gas-phase dissociative ionization e⁻ + Si(GeH3)(NMe2)3 → Si(GeH3)(NMe2)2 + NMe2⁺ (rearranged) + 2 e⁻
functional: r²SCAN-D4//ωB97X-D3(BJ)
remark: not checked against measurements
reaction threshold energy from thermochemistry at 0 K: 9.58 eV

clean Si(001)-(2×1) surface, band of the rock of AsH2 bonded to Si (one mode per cell) at the reacting site after the step AsH3(g) → AsH2* + H* (at the two atoms of one dimer (bare Si and bare Sn)), supercell cross-section 2.4 nm²
functional: rev-vdW-DF2
remark: not checked against measurements; the product may have lower forms
infrared band strength per cell for out-of-plane polarisation: 2.7 km/mol